| formula | space group | case | functional | result |
|---|---|---|---|---|
| Fe3 Ru1 Si4 | R3 | biaxially strained by +0.5% in the (0001) plane | DFT (PBEsol) | elastic strain energy 0.782 meV/atom; ⟨σ<sub>∥</sub>⟩ (tension positive) 2.308 GPa |
| Cd1 Ge1 Mg1 O6 Sn1 | R3 | uniaxially strained by -1% along [1-100] | PET-MAD-S 1.6 (machine-learned potential) | elastic strain energy 0.948 meV/atom; uniaxial stress (tension positive) -2.741 GPa |
| As1 Ba2 Bi1 Cd2 F2 | P4mm | biaxially strained by -0.5% in the (001) plane | PET-MAD-S 1.6+D3(BJ) (machine-learned potential) | elastic strain energy 0.252 meV/atom; ⟨σ<sub>∥</sub>⟩ (tension positive) -0.342 GPa |
| silicon(IV) oxide | I4<sub>1</sub>/amd | biaxially strained by +4.5% in the (100) plane | SevenNet-0 (machine-learned potential) | elastic strain energy 37.85 meV/atom; ⟨σ<sub>∥</sub>⟩ (tension positive) 14.62 GPa |